Relaxed structures from a DFT study of Be on B's site next to C on B's site in BN (F-43m)

They can include metastable forms and reference structures, such as a clean host or a free molecule. Learned potentials proposed many of the starting structures, and made any amorphous part.

A periodic cell (B126BeCN128, charge -2), relaxed in DD-r2SCAN (22.4% exact exchange):
256
Lattice="-7.1836 7.1836 7.1836 7.1836 -7.1836 7.1836 7.1836 7.1836 -7.1836" pbc="T T T"
B 7.181 7.184 -7.18
N 8.071 6.293 -6.282
B 7.161 5.397 -5.379
N 8.072 4.493 -4.48
N 6.233 6.248 -4.533
B 7.181 3.602 -3.59
B 5.391 5.395 -3.609
B 5.338 8.961 -3.644
N 4.492 2.695 -2.694
N 8.081 2.694 -2.692
N 2.697 4.495 -2.696
N 6.285 4.491 -2.694
N 9.89 4.476 -2.687
N 4.498 6.302 -2.697
N 4.452 9.86 -2.739
N 2.689 11.676 -2.687
B 3.596 1.797 -1.798
B 7.182 1.798 -1.797
B 10.775 1.794 -1.796
B 1.8 3.597 -1.8
B 5.394 3.6 -1.801
B 8.981 3.593 -1.791
B 3.604 5.4 -1.802
B 7.205 5.398 -1.792
B 5.405 7.22 -1.781
B 3.591 8.994 -1.796
B 1.799 10.779 -1.792
N 4.492 0.901 -0.899
N 2.699 2.7 -0.904
N 6.285 2.694 -0.898
N 9.877 2.688 -0.896
N 4.496 4.497 -0.902
N 8.085 4.475 -0.88
N 2.698 6.293 -0.901
N 6.295 6.294 -0.895
N 4.484 8.091 -0.881
N 2.692 9.886 -0.897
B 3.587 0.006 0.005
B 1.799 1.803 -0.004
B 5.386 1.797 -0.002
B 8.974 1.792 -0.002
B 12.573 1.789 0
B 3.599 3.599 -0.008
B 7.187 3.591 0.003
B 10.777 3.586 0.002
B 1.802 5.396 -0.008
B 5.402 5.401 -0.006
B 3.595 7.194 0.003
B 1.799 8.991 -0.001
B 5.394 8.97 0.024
N 4.483 -0.879 0.917
N 2.7 0.909 0.89
N 6.282 0.899 0.899
N 9.867 0.892 0.889
N 13.467 0.893 0.888
N 0.904 2.711 0.876
N 4.49 2.7 0.897
N 8.079 2.688 0.901
N 11.67 2.689 0.89
N 2.703 4.498 0.887
N 6.287 4.489 0.901
N 9.885 4.477 0.908
N 0.901 6.297 0.887
N 4.493 6.29 0.899
N 8.091 6.256 0.93
N 2.693 8.088 0.9
N 6.292 8.073 0.914
N 0.895 9.881 0.899
N 2.674 11.682 0.919
B 3.578 -1.784 1.805
B 1.787 0.023 1.804
B 5.376 0.004 1.8
B 8.974 -0.005 1.792
B 12.568 -0.027 1.785
B 0.015 1.798 1.784
B 3.585 1.802 1.799
B 7.18 1.794 1.795
B 10.766 1.788 1.784
B 1.805 3.599 1.78
B 5.388 3.595 1.794
B 8.98 3.585 1.8
B 0.003 5.401 1.779
B 3.598 5.393 1.791
B 7.193 5.381 1.804
B -1.792 7.184 1.798
B 1.797 7.192 1.793
B 5.398 7.184 1.797
B -0.001 8.985 1.794
B 3.594 8.99 1.796
B 1.787 10.791 1.805
N 0.937 0.953 2.646
N 4.487 -2.691 2.699
N 8.079 -2.696 2.695
N 2.686 -0.889 2.705
N 6.282 -0.896 2.696
N 9.872 -0.903 2.689
N 4.485 0.906 2.7
N 8.078 0.895 2.693
N 11.651 0.88 2.656
N -0.904 2.702 2.651
N 2.692 2.711 2.699
N 6.283 2.693 2.694
N 9.871 2.69 2.69
N -2.693 4.49 2.694
N 0.913 4.511 2.654
N 4.49 4.493 2.694
N 8.082 4.48 2.704
N -0.894 6.294 2.687
N 2.696 6.291 2.69
N 6.287 6.281 2.701
N -2.686 8.08 2.702
N 0.898 8.085 2.692
N 4.49 8.082 2.697
N -0.9 9.878 2.692
N 2.692 9.88 2.698
B 0.011 3.634 3.526
B 3.592 -3.591 3.597
B 7.182 -3.593 3.592
B 1.788 -1.786 3.624
B 5.381 -1.794 3.594
B 8.978 -1.797 3.588
Be 0.01 0.015 3.616
B 3.575 0.005 3.602
B 7.179 0 3.59
B 10.776 -0.002 3.585
B 1.772 1.778 3.591
B 5.38 1.798 3.592
B 8.979 1.795 3.591
B -3.599 3.598 3.599
B 3.586 3.592 3.59
B 7.184 3.588 3.595
B -1.799 5.395 3.595
B 1.796 5.392 3.583
B 5.388 5.386 3.592
B -3.587 7.178 3.601
B 0 7.187 3.589
B 3.593 7.186 3.59
B -1.793 8.98 3.593
B 1.795 8.985 3.592
N -0.867 4.525 4.441
N 8.083 -4.488 4.491
N 6.285 -2.693 4.491
N 4.489 -0.898 4.493
N 8.08 -0.896 4.488
N 2.685 0.898 4.497
N 6.283 0.899 4.489
N 9.874 0.897 4.488
N -0.976 0.993 4.514
N 0.845 2.723 4.471
N 4.486 2.694 4.489
N 8.079 2.692 4.491
N 2.678 4.482 4.486
N 6.283 4.487 4.491
N -2.694 6.288 4.495
N 0.9 6.289 4.485
N 4.484 6.282 4.489
N 8.08 6.285 4.494
N -4.489 8.083 4.493
N -0.895 8.083 4.49
N 2.693 8.082 4.489
N 6.285 8.079 4.492
N 4.493 9.873 4.492
N 0.946 -0.946 4.552
C -0.423 2.206 5.063
B -1.527 3.33 5.123
B 7.184 -5.388 5.389
B 5.39 -3.595 5.39
B 3.597 -1.804 5.4
B 7.183 -1.792 5.384
B 1.78 -0.012 5.437
B 5.381 0.001 5.387
B 8.981 0.005 5.384
B 3.573 1.789 5.386
B 7.181 1.797 5.385
B 1.771 3.575 5.399
B 5.381 3.587 5.385
B -3.584 5.379 5.424
B -0.011 5.389 5.383
B 3.581 5.379 5.385
B 7.183 5.386 5.39
B -5.391 7.187 5.396
B -1.797 7.179 5.389
B 1.792 7.183 5.383
B 5.386 7.179 5.388
N 8.078 -6.279 6.284
N 6.287 -4.49 6.283
N 4.5 -2.704 6.288
N 8.085 -2.686 6.278
N 2.733 -0.929 6.309
N 6.286 -0.894 6.283
N 4.488 0.896 6.287
N 8.082 0.902 6.283
N 2.682 2.684 6.283
N 6.282 2.691 6.281
N 0.888 4.484 6.288
N 4.48 4.482 6.279
N 8.078 4.491 6.288
N -2.76 4.555 6.342
N -4.51 6.307 6.292
N -0.904 6.285 6.284
N 2.684 6.28 6.279
N 6.281 6.282 6.283
N 0.893 8.079 6.283
N 4.486 8.077 6.283
N 0.987 0.804 6.376
N -0.889 2.688 6.363
B 7.189 -3.586 7.176
B 1.807 -1.804 7.197
B 5.391 -1.796 7.183
B 0.047 0.009 7.174
B 3.596 -0.013 7.196
B 7.184 0.007 7.178
B 1.781 1.742 7.174
B 5.381 1.794 7.18
B -3.581 3.63 7.174
B 0.008 3.582 7.205
B 3.578 3.578 7.178
B 7.179 3.592 7.182
B -5.395 5.399 7.196
B -1.834 5.374 7.172
B 1.787 5.38 7.182
B 5.379 5.379 7.178
B -0.01 7.177 7.18
B 3.584 7.175 7.176
N 6.289 -2.687 8.071
N 4.502 -0.903 8.09
N 2.72 0.887 8.112
N 6.286 0.901 8.079
N -2.693 2.7 8.089
N 0.904 2.684 8.095
N 4.485 2.688 8.079
N -0.903 4.487 8.087
N 2.685 4.482 8.078
N 6.279 4.479 8.07
N 0.891 6.282 8.08
N 4.472 6.275 8.06
B 5.388 -3.592 8.967
B 3.597 -1.801 8.987
B 1.805 -0.012 8.987
B 0.003 1.79 8.981
B 3.595 1.784 8.986
B -1.799 3.594 8.981
B 1.793 3.578 8.979
B 5.382 3.59 8.975
B -0.011 5.383 8.978
B 3.586 5.378 8.972
N 2.7 -0.905 9.89
N 0.901 0.892 9.885
N -0.898 2.693 9.885
N 2.694 2.689 9.883
N 4.475 4.478 9.874
B 1.8 -1.801 10.786
B 0.002 -0.004 10.778
B -1.794 1.795 10.777
B 1.797 1.792 10.777
B 3.591 3.589 10.772

A periodic cell (B126BeCN128), relaxed in r2SCAN:
256
Lattice="-7.2192 7.2192 7.2192 7.2192 -7.2192 7.2192 7.2192 7.2192 -7.2192" pbc="T T T"
B 7.235 5.412 -5.412
B 5.417 7.216 -5.411
N 8.167 4.556 -4.556
N 6.316 6.319 -4.511
Be 7.202 3.619 -3.618
B 10.818 3.605 -3.604
B 5.412 5.419 -3.595
B 9.015 5.412 -3.628
B 7.216 7.215 -3.61
B 5.413 9.024 -3.608
N 4.512 2.712 -2.712
N 11.729 2.704 -2.703
N 9.912 4.497 -2.704
N 6.266 4.564 -2.66
N 4.496 6.331 -2.705
N 8.116 6.317 -2.708
N 6.313 8.124 -2.706
N 8.126 2.624 -2.623
B 3.61 1.811 -1.811
C 7.242 1.802 -1.801
B 10.835 1.8 -1.8
B 5.411 3.637 -1.831
B 9.02 3.595 -1.783
B 3.607 5.419 -1.805
B 7.196 5.419 -1.808
B 5.408 7.224 -1.801
B 3.605 9.027 -1.801
B 1.804 10.831 -1.801
N 4.515 0.903 -0.903
N 8.093 0.917 -0.916
N 11.733 0.9 -0.899
N 2.708 2.708 -0.905
N 6.354 2.674 -0.932
N 9.936 2.705 -0.887
N 0.901 4.512 -0.902
N 4.508 4.506 -0.892
N 8.12 4.51 -0.898
N 2.704 6.318 -0.899
N 6.313 6.33 -0.889
N 4.507 8.126 -0.898
N 2.705 9.928 -0.901
N 0.902 11.733 -0.903
B 0.003 0.002 -0.002
B 3.607 -0.001 0.002
B 7.202 -0.009 0.01
B 10.831 -0.001 0.002
B 1.805 1.806 -0.003
B 5.415 1.788 0
B 9.034 1.821 0.011
B 0 3.61 0.001
B 3.609 3.611 -0.002
B 7.24 3.614 0.002
B 1.804 5.414 0
B 5.413 5.417 -0.001
B 3.606 7.221 0.002
B 1.798 9.028 0.005
B 5.409 9.025 0.005
B -0.003 10.83 0.004
N 0.904 -0.89 0.891
N 4.513 -0.902 0.902
N 8.118 -0.897 0.898
N 11.729 -0.902 0.902
N -0.902 0.903 0.903
N 2.71 0.906 0.899
N 6.316 0.9 0.904
N 9.919 0.902 0.899
N 0.903 2.708 0.902
N 4.523 2.705 0.892
N 8.125 2.707 0.906
N -0.902 4.514 0.906
N 2.707 4.51 0.903
N 6.319 4.503 0.894
N 0.901 6.316 0.903
N 4.51 6.316 0.905
N 2.703 8.122 0.906
N 0.897 9.927 0.902
N 4.506 9.927 0.908
B 3.606 -1.805 1.805
B 7.214 -1.806 1.807
B 10.83 -1.806 1.807
B 1.806 0.001 1.803
B 5.41 -0.004 1.81
B 9.022 0 1.808
B 0.001 1.803 1.805
B 3.612 1.802 1.802
B 7.22 1.805 1.811
B 10.83 1.807 1.808
B -1.802 3.611 1.809
B 1.805 3.608 1.803
B 5.418 3.607 1.802
B 9.029 3.614 1.812
B 0.003 5.416 1.806
B 3.61 5.412 1.803
B 7.222 5.414 1.803
B 1.804 7.219 1.804
B 5.413 7.22 1.806
B -0.023 9.027 1.8
B 3.6 9.024 1.812
B 1.796 10.847 1.808
N 4.506 -2.71 2.711
N 8.119 -2.705 2.706
N 11.727 -2.706 2.707
N 2.717 -0.892 2.707
N 6.314 -0.904 2.708
N 9.922 -0.9 2.706
N 0.902 0.903 2.706
N 4.514 0.904 2.707
N 8.119 0.903 2.708
N 11.728 0.904 2.707
N -0.902 2.708 2.709
N 2.71 2.706 2.704
N 6.318 2.706 2.707
N 9.927 2.709 2.71
N -2.705 4.516 2.711
N 0.903 4.511 2.708
N 4.514 4.508 2.704
N 8.122 4.512 2.708
N -0.901 6.326 2.717
N 2.708 6.313 2.707
N 6.317 6.314 2.705
N -2.711 8.112 2.714
N 0.901 8.118 2.71
N 4.51 8.12 2.71
N -0.953 9.88 2.656
N 2.693 9.924 2.722
B 7.216 -3.609 3.61
B 10.827 -3.603 3.604
B 5.408 -1.809 3.612
B 9.022 -1.803 3.609
B 3.608 0 3.608
B 7.216 -0.001 3.612
B 10.823 0.005 3.613
B 1.804 1.802 3.607
B 5.414 1.804 3.611
B 9.022 1.807 3.614
B -3.608 3.612 3.613
B 0.001 3.607 3.61
B 3.611 3.606 3.607
B 7.22 3.61 3.612
B -1.801 5.418 3.613
B 1.81 5.408 3.606
B 5.417 5.411 3.609
B 0.021 7.218 3.605
B 3.616 7.211 3.609
B 1.801 9.003 3.624
B 5.413 9.023 3.612
B -1.808 9.05 3.583
N 8.121 -4.51 4.511
N 6.314 -2.709 4.512
N 9.924 -2.705 4.511
N 4.506 -0.907 4.512
N 8.119 -0.902 4.512
N 2.705 0.901 4.51
N 6.314 0.901 4.512
N 9.921 0.907 4.513
N -2.708 2.709 4.514
N 0.901 2.707 4.511
N 4.511 2.706 4.511
N 8.12 2.709 4.513
N -4.509 4.516 4.513
N -0.901 4.513 4.513
N 2.708 4.51 4.51
N 6.317 4.511 4.512
N -2.696 6.328 4.515
N 0.906 6.314 4.512
N 4.515 6.312 4.511
N -4.511 8.124 4.511
N 2.717 8.106 4.515
N -0.865 8.151 4.546
B 7.22 -5.413 5.414
B 5.413 -3.611 5.416
B 9.023 -3.607 5.413
B 3.6 -1.812 5.414
B 7.216 -1.806 5.414
B 1.798 -0.004 5.41
B 5.409 -0.004 5.413
B 9.021 0.002 5.416
B -0.003 1.803 5.415
B 3.605 1.802 5.412
B 7.216 1.805 5.417
B -1.805 3.609 5.416
B 1.803 3.606 5.412
B 5.413 3.608 5.415
B -3.607 5.418 5.417
B 0.001 5.409 5.415
B 3.611 5.411 5.412
B 7.22 5.414 5.416
B -5.414 7.222 5.413
B -1.804 7.219 5.432
B 1.815 7.208 5.399
B 5.418 7.216 5.416
N 8.122 -6.313 6.313
N 6.316 -4.512 6.318
N 4.51 -2.709 6.319
N 2.703 -0.906 6.317
N 6.314 -0.907 6.314
N 0.899 0.903 6.318
N 4.507 0.898 6.313
N 8.118 0.902 6.317
N -0.905 2.708 6.319
N 2.701 2.706 6.312
N 6.313 2.706 6.315
N -2.705 4.513 6.316
N 0.9 4.512 6.317
N 4.508 4.513 6.315
N -4.509 6.32 6.314
N -0.903 6.316 6.32
N 2.7 6.321 6.318
N 6.317 6.317 6.316
B 5.418 -5.415 7.223
B 3.616 -3.609 7.228
B 1.804 -1.803 7.22
B 5.413 -1.805 7.219
B -0.005 0.004 7.222
B 3.606 -0.002 7.217
B 7.214 -0.003 7.216
B 1.801 1.803 7.217
B 5.408 1.802 7.215
B -3.612 3.612 7.22
B -0.003 3.607 7.221
B 3.604 3.607 7.215
B -5.414 5.417 7.219
B -1.809 5.409 7.223
B 1.803 5.412 7.219
B 5.417 5.411 7.223
N 4.515 -4.511 8.127
N 2.708 -2.706 8.126
N 0.901 -0.903 8.123
N 4.51 -0.904 8.123
N -0.905 0.906 8.127
N 2.704 0.9 8.121
N 6.313 0.889 8.109
N 0.9 2.707 8.122
N 4.496 2.705 8.107
N -4.503 4.513 8.112
N -0.906 4.511 8.123
N 2.703 4.514 8.119
N 6.316 4.511 8.12
B 3.61 -1.803 9.027
B 1.804 0 9.025
B 5.413 0.002 9.021
B -0.003 1.806 9.026
B 3.607 1.806 9.02
B -1.811 3.608 9.028
B 1.803 3.61 9.022
B 5.412 3.595 9.02
N 2.707 -0.903 9.929
N 0.901 0.903 9.927
N -0.905 2.707 9.929
N 2.705 2.708 9.924
B 1.805 -1.803 10.831
B 0 0 10.829
B 3.609 0.002 10.828
B 1.804 1.807 10.827
N 0.903 -0.901 11.731
N -0.903 0.901 11.731

A periodic cell (B126BeCN128, charge -2), relaxed in r2SCAN:
256
Lattice="-7.2192 7.2192 7.2192 7.2192 -7.2192 7.2192 7.2192 7.2192 -7.2192" pbc="T T T"
B 7.216 7.219 -7.215
N 8.111 6.325 -6.313
B 7.196 5.424 -5.405
N 6.264 6.279 -4.555
N 8.112 4.516 -4.502
B 5.364 9.005 -3.662
B 7.216 3.62 -3.608
B 5.418 5.422 -3.628
B 3.602 10.834 -3.602
N 4.474 9.909 -2.753
N 4.514 2.708 -2.708
N 8.121 2.707 -2.706
N 2.71 4.517 -2.71
N 6.317 4.513 -2.708
N 9.939 4.498 -2.7
N 4.52 6.333 -2.711
N 2.702 11.733 -2.7
B 3.614 1.806 -1.807
B 7.218 1.806 -1.806
B 10.829 1.803 -1.804
B 1.809 3.614 -1.809
B 5.421 3.618 -1.811
B 9.025 3.61 -1.799
B 3.622 5.427 -1.811
B 7.241 5.425 -1.802
B 5.431 7.256 -1.791
B 3.609 9.039 -1.805
B 1.808 10.833 -1.801
N 4.514 0.905 -0.904
N 2.713 2.714 -0.909
N 6.317 2.708 -0.902
N 9.926 2.701 -0.901
N 4.518 4.52 -0.907
N 8.125 4.497 -0.884
N 2.711 6.324 -0.906
N 6.326 6.325 -0.9
N 4.506 8.132 -0.886
N 2.705 9.935 -0.901
B 3.605 0.006 0.005
B 1.808 1.812 -0.004
B 5.413 1.806 -0.002
B 9.019 1.8 -0.002
B 12.636 1.798 0
B 3.618 3.618 -0.008
B 7.223 3.609 0.003
B 10.831 3.603 0.002
B 1.811 5.422 -0.008
B 5.429 5.428 -0.007
B 3.613 7.23 0.003
B 1.808 9.036 -0.001
B 5.42 9.014 0.025
N 4.505 -0.883 0.921
N 2.714 0.914 0.894
N 6.313 0.903 0.903
N 9.916 0.896 0.893
N 13.534 0.898 0.893
N 0.909 2.725 0.88
N 4.513 2.713 0.901
N 8.119 2.701 0.905
N 11.727 2.702 0.895
N 2.717 4.52 0.891
N 6.319 4.512 0.905
N 9.934 4.499 0.913
N 0.905 6.328 0.892
N 4.516 6.321 0.903
N 8.131 6.287 0.935
N 2.706 8.128 0.905
N 6.323 8.113 0.919
N 0.899 9.93 0.903
N 2.686 11.74 0.924
B 3.595 -1.792 1.815
B 1.796 0.024 1.814
B 5.402 0.004 1.809
B 9.018 -0.005 1.801
B 12.63 -0.028 1.794
B 0.015 1.807 1.793
B 3.603 1.811 1.807
B 7.216 1.802 1.804
B 10.819 1.797 1.792
B 1.814 3.617 1.788
B 5.416 3.613 1.802
B 9.025 3.603 1.809
B 0.003 5.428 1.788
B 3.616 5.42 1.799
B 7.229 5.407 1.813
B -1.801 7.22 1.807
B 1.806 7.228 1.801
B 5.425 7.219 1.806
B -0.001 9.03 1.802
B 3.611 9.035 1.805
B 1.796 10.845 1.814
N 4.508 -2.704 2.713
N 8.119 -2.709 2.708
N 2.699 -0.893 2.719
N 6.313 -0.901 2.709
N 9.92 -0.908 2.702
N 4.507 0.911 2.713
N 8.118 0.899 2.706
N 11.709 0.884 2.67
N 0.941 0.957 2.659
N -0.908 2.716 2.663
N 2.706 2.724 2.712
N 6.315 2.707 2.707
N 9.92 2.703 2.703
N -2.706 4.512 2.707
N 0.918 4.534 2.667
N 4.512 4.516 2.707
N 8.122 4.502 2.718
N -0.898 6.325 2.7
N 2.71 6.322 2.703
N 6.318 6.312 2.715
N -2.699 8.12 2.716
N 0.903 8.126 2.705
N 4.513 8.123 2.71
N -0.904 9.927 2.705
N 2.705 9.929 2.711
B 0.011 3.653 3.543
B 3.609 -3.608 3.616
B 7.218 -3.611 3.61
B 1.796 -1.794 3.643
B 5.407 -1.802 3.612
B 9.022 -1.806 3.606
Be 0.01 0.015 3.634
B 3.592 0.005 3.62
B 7.214 -0.001 3.608
B 10.829 -0.002 3.602
B 1.781 1.786 3.608
B 5.407 1.807 3.61
B 9.023 1.804 3.609
B 3.604 3.61 3.607
B 7.22 3.606 3.612
B -1.808 5.421 3.613
B 1.805 5.419 3.601
B 5.415 5.413 3.61
B -3.605 7.213 3.62
B 0 7.223 3.607
B 3.611 7.222 3.608
B -1.802 9.024 3.61
B 1.804 9.03 3.61
N 8.123 -4.511 4.513
N 6.317 -2.706 4.513
N 4.511 -0.902 4.516
N 8.12 -0.901 4.51
N 2.698 0.903 4.519
N 6.314 0.903 4.511
N 9.923 0.901 4.51
N -0.982 0.997 4.535
N 0.851 2.738 4.491
N 4.508 2.708 4.511
N 8.119 2.705 4.513
N -0.871 4.547 4.462
N 2.692 4.505 4.508
N 6.314 4.509 4.513
N -2.706 6.319 4.518
N 0.904 6.32 4.507
N 4.507 6.313 4.511
N 8.12 6.316 4.516
N -4.511 8.122 4.515
N -0.9 8.123 4.512
N 2.706 8.122 4.511
N 6.316 8.119 4.514
N 0.95 -0.95 4.575
C -0.425 2.215 5.091
B -1.537 3.349 5.152
B 7.22 -5.414 5.416
B 5.417 -3.613 5.417
B 3.615 -1.813 5.427
B 7.219 -1.801 5.411
B 5.407 0.001 5.414
B 9.026 0.005 5.411
B 3.591 1.798 5.412
B 7.217 1.805 5.412
B 1.781 3.593 5.425
B 5.408 3.605 5.411
B -0.011 5.415 5.409
B 3.599 5.406 5.411
B 7.219 5.413 5.417
B -5.417 7.223 5.423
B -1.806 7.215 5.415
B 1.801 7.218 5.41
B 5.413 7.215 5.415
B 1.787 -0.012 5.464
B -3.601 5.405 5.452
N 8.118 -6.31 6.315
N 6.319 -4.513 6.314
N 4.523 -2.718 6.32
N 8.125 -2.699 6.309
N 2.746 -0.934 6.341
N 6.317 -0.899 6.314
N 4.51 0.9 6.318
N 8.122 0.907 6.314
N 2.695 2.697 6.314
N 6.313 2.704 6.312
N 0.892 4.506 6.319
N 4.502 4.504 6.31
N 8.117 4.514 6.319
N -4.532 6.338 6.323
N -0.908 6.315 6.314
N 2.697 6.311 6.31
N 6.312 6.313 6.314
N 0.898 8.119 6.314
N 4.509 8.117 6.314
N 0.991 0.808 6.408
N -0.895 2.702 6.4
N -2.774 4.578 6.374
B 7.225 -3.604 7.211
B 1.817 -1.813 7.233
B 5.418 -1.805 7.219
B 0.048 0.01 7.208
B 3.614 -0.014 7.231
B 7.22 0.007 7.213
B 1.789 1.749 7.209
B 5.408 1.803 7.215
B -3.598 3.649 7.209
B 0.007 3.6 7.242
B 3.595 3.595 7.213
B 7.214 3.61 7.217
B -5.422 5.426 7.232
B -1.843 5.4 7.207
B 1.795 5.406 7.217
B 5.406 5.405 7.213
B -0.011 7.213 7.216
B 3.602 7.21 7.212
N 6.32 -2.7 8.111
N 4.524 -0.908 8.13
N 6.317 0.905 8.118
N -2.706 2.714 8.13
N 0.909 2.697 8.136
N 4.507 2.701 8.119
N -0.908 4.51 8.128
N 2.698 4.504 8.117
N 6.31 4.501 8.109
N 0.895 6.313 8.12
N 4.494 6.306 8.1
N 2.734 0.891 8.152
B 5.415 -3.61 9.011
B 3.615 -1.811 9.032
B 1.814 -0.013 9.031
B 0.003 1.799 9.026
B 3.613 1.792 9.03
B -1.808 3.612 9.026
B 1.802 3.595 9.024
B 5.408 3.607 9.019
B -0.011 5.41 9.022
B 3.603 5.405 9.016
N 2.714 -0.91 9.939
N 0.905 0.896 9.934
N -0.903 2.706 9.934
N 2.707 2.702 9.932
N 4.497 4.5 9.922
B 1.81 -1.81 10.84
B 0.003 -0.004 10.832
B -1.803 1.804 10.831
B 1.806 1.8 10.83
B 3.609 3.607 10.825
N -2.704 2.703 11.734
